At the PBEsol level, monoclinic Ga2 S1 Se2 (space group Cc) (remark: without LO-TO splitting) shows a top optical phonon of 379 cm⁻¹. At the r²SCAN level, orthorhombic Ni1 Ru3 (space group Pmm2) shows a density of states within about 0.2 eV of the Fermi level of 0.974 states/eV per atom, a mean Fermi velocity of 3.672 10⁵ m/s, a Drude plasma energy (mean over directions) of 5.985 eV and a resistivity times mean free path, ρλ (mean over directions) of 6.380 10⁻¹⁶ Ω m². According to HSE06, hexagonal Ba3 Sr1 (space group P-6m2) has a calculated band gap of 0.0 eV. At the HSE06 level, KSeAsS (space group Cc) shows a calculated band gap of 2.4 eV. At the HSE06 level, Rb2LiIrCl6 (space group I4/m) shows a calculated band gap of 3.0 eV. At the r²SCAN level, tetragonal Pt1 Rh2 Ru1 (space group I-4m2) shows a resistivity from phonons at 300 K (in the basal plane) of 8.392 μΩ cm, a resistivity from phonons at 300 K (along c) of 10.36 μΩ cm, an electron-phonon coupling constant λ of 0.489 and an electrons' mean free path at 300 K of 5.652 nm. At the PBEsol+D3(BJ)-ATM+SOC level, hexagonal Ba1 Mg1 O1 Po1 (space group P63mc) shows a volume of 27 Å³ per atom. At the PBEsol level, monoclinic Ba1 Ca1 Sr2 Te4 (space group P2/m) (remark: doubtful) shows a mean electron mass of 0.34 electron masses. At the r²SCAN+D3(BJ)+SOC level, monoclinic As2 Hg3 I2 (space group C2/m) (under 3 GPa) shows a calculated band gap of 0.0 eV. At the HSE06 level, monoclinic Na4 Pd1 Pt1 Se4 (space group Cm) (remark: doubtful: it includes the strain energy of another functional's geometry) shows an energy of mixing from Na2PtSe2 and Na2PdSe2 in the Cmc21 structure of 0.074 meV/atom. According to MACE-MPA-0+D3(BJ) (machine-learned potential), rhombohedral Ac1 Br1 Ge1 Mg1 (space group R-3m) (under 1 GPa) has a volume of 29 Å³ per atom. According to OFR2, rhombohedral Cr1 F6 Sb1 (space group R-3) (under +3% shear between [1-100] and [0001]) has a largest spin moment on one atom of 2.816 μB. At the PBEsol level, Ca2PdAu (space group Amm2) shows a lowest optical phonon at the zone centre (negative if imaginary) of 74.54 cm⁻¹, an electron-phonon coupling constant λ of 0.160 and an electrons' mean free path at 300 K of 19.47 nm. At the PBEsol0 level, rhombohedral Al2 As4 Ga3 P1 (space group R3m) shows a volume of 22 Å³ per atom. At the r²SCAN level, YbNi4Cd (space group F-43m) (-3% biaxial strain in the (111) plane) (remark: doubtful: two programs disagree under PBEsol) shows a longest distance from Yb to its first shell of neighbours of 3.024 Å. At the r²SCAN level, tetragonal Ge1 Li2 S4 Sn1 (space group I-42m) shows a volume of 20 Å³ per atom. At the r²SCAN+D3(BJ) level, InGaBr6 (space group C2) shows an energy of formation of -1.1 eV per atom. According to optB86b-vdW, trigonal Al1 Fe2 Si2 (space group P-3m1) has a density of states within about 0.2 eV of the Fermi level of 0.907 states/eV per atom. At the BEEF-vdW level, Zr2InN MAX phase (under uniaxial strain of +0.75% in the [0001] direction) shows a density of states within about 0.2 eV of the Fermi level of 0.423 states/eV per atom, an energy relative to the unstrained cell of 0.448 meV/atom and a uniaxial stress, positive in tension of 1.227 GPa. At the HSE06 level, monoclinic Cu2 Hg1 S4 Si1 (space group Pc) (remark: without LO-TO splitting) shows a top optical phonon of 526 cm⁻¹. According to PET-OMat-S (machine-learned potential), Ba2AgCuP2 (space group P-6m2) has a lowest optical phonon at the zone centre (negative if imaginary) of 67.46 cm⁻¹. According to PET-OMat-S (machine-learned potential), cubic F6 Fe1 Nb1 (space group Fm-3m) has a shear modulus (Hill average) of 22.84 GPa, a Young's modulus (Hill average) of 61.98 GPa, an elastic constant C11 of 156.5 GPa, an elastic constant C12 of 30.07 GPa, an elastic constant C44 of 9.65 GPa and a Poisson's ratio (Hill average) of 0.357. According to SevenNet-l3i5 (machine-learned potential), cubic antiperovskite Sr3SiO (space group Pm-3m) has a bulk modulus of 42 GPa. At the r²SCAN level, CaPtCuGe2 (space group I-4m2) shows a resistivity times mean free path, ρλ (along c) of 11.62 10⁻¹⁶ Ω m². At the rev-vdW-DF2 level, WMnNiAl (space group F-43m) shows a calculated band gap of 0.0 eV. At the PBEsol level, monoclinic As1 Ca1 F1 Mg1 O4 (space group C2/c) (under 8 GPa) shows a lowest optical phonon at the zone centre (negative if imaginary) of 48.91 cm⁻¹, a mean electronic relative permittivity of 3.090 and a long-wavelength refractive index (mean over directions) of 1.758. Experimentally, As1 Ca1 F1 Mg1 O4 (tilasite, C2/c) at ambient pressure has a refractive index of 1.66 (single crystal, at 589 nm, single listed index). According to Stillinger-Weber (force field), Hg5SSe2Te2 (space group R3m) has a bulk modulus of 49 GPa. At the r²SCAN level, CaHfCu4Al2 (space group P-6m2) shows a resistivity from phonons at 300 K (in the basal plane) of 16.94 μΩ cm, a resistivity from phonons at 300 K (along c) of 70.18 μΩ cm, an electron-phonon coupling constant λ of 0.282 and an electrons' mean free path at 300 K of 7.966 nm. At the LDA level, monoclinic Al5 Ta1 (space group Cm) shows a volume of 16 Å³ per atom. At the Stillinger-Weber (force field) level, monoclinic Cd1 Hg1 S1 Te1 (space group Cm) (under +3.6% shear between [010] and [001]) (remark: without LO-TO splitting) shows a top optical phonon of 344 cm⁻¹. At the PBEsol level, Ca4PSbO (space group I4mm) shows a lowest optical phonon at the zone centre (negative if imaginary) of 93.95 cm⁻¹. At the r²SCAN level, Cs5K3S2Se2 (space group Cm) shows a static permittivity of 7.